tetragonal OsMn2Tc(111) surface [No. 123] | r²SCAN | work function: 4.62 eV